{"compound": "AgCuGaBS4 (1 0 0)", "space_group": "Pc", "method": "r2SCAN+rVV10", "surface energy [J/m²]": 0.5}
{"compound": "TiVN (1 1 0)", "space_group": "I-4m2", "method": "r2SCAN", "surface energy [J/m²]": 2.4}
{"compound": "La3LuMo6O24", "space_group": "P1", "system": "no spin", "method": "r2SCANh", "volume [Å³ per atom]": 15}
{"compound": "Zn2Al4Cr6Te15 (0001)", "space_group": "P31m", "method": "r2SCAN+rVV10", "surface energy [J/m²]": 0.1}
{"compound": "beta1-Cu3Al", "space_group": "Fm-3m", "method": "r2SCAN", "density [g/cm³]": 7.48, "energy above competing phases [meV/atom]": 17, "cohesive energy [eV/atom]": 4.00, "states at Fermi level [per eV per atom]": 0.26}
{"compound": "Ba16HfOsW6O40 (1 1 0)", "space_group": "P1", "method": "r2SCAN", "remark": "may be polar", "surface energy [J/m²]": 0.6}
{"compound": "Al3GeSeS", "space_group": "P3m1", "method": "r2SCAN", "volume [Å³ per atom]": 24}
{"compound": "LuNi", "space_group": "Cmcm", "method": "r2SCAN, from the Fermi surface", "mean plasma frequency [eV]": 4.69}
{"compound": "HfZr3O8 (1 1 0)", "space_group": "P-42m", "method": "r2SCAN", "surface energy [J/m²]": 1.6}
{"compound": "TiPt6Sn", "space_group": "R-3m", "method": "r2SCAN", "density [g/cm³]": 17.68, "energy above competing phases [meV/atom]": 38, "cohesive energy [eV/atom]": 5.88, "states at Fermi level [per eV per atom]": 0.19}
{"compound": "CsLi4AlAs2S", "space_group": "Ibam", "method": "HSE06", "theoretical band gap [eV]": 2.2}
{"compound": "KRu2P2", "space_group": "I4/mmm", "method": "r2SCAN", "formation energy [eV per atom]": -0.7}
{"compound": "BiAsSe", "space_group": "Pnma", "method": "r2SCAN+rVV10", "formation energy [eV per atom]": -0.2}
{"compound": "Hf4Ta2InPbB8", "space_group": "P3m1", "method": "r2SCAN", "density [g/cm³]": 11.77, "cohesive energy [eV/atom]": 6.68, "states at Fermi level [per eV per atom]": 0.226}
{"compound": "Zr2Zn3", "space_group": "I4/mmm", "method": "r2SCAN", "formation energy [eV per atom]": -0.3}
{"compound": "K2BeF4", "space_group": "Pnma", "method": "PBEsol", "formation energy [eV per atom]": -3.1}